Calculated properties

TiIr [P4/mmm]; HSE06; DOS within ~0.2 eV of E_F 0.553 states/eV per atom; mean Fermi velocity ⟨v_F⟩ 6.286 10⁵ m/s
YZn3Al4 [No. 123]; r²SCAN; DOS within ~0.2 eV of E_F 0.197 states/eV per atom